First-principles data

At the BEEF-vdW level, TiTaMoIr in F-43m (remark: doubtful: it includes the strain energy of another functional's geometry) shows a ΔE<sub>f</sub> of -0.57 eV/atom. At the r²SCAN level, Nb4W2Co8CuAg in Fmmm shows a volume of 13.1 Å3/atom.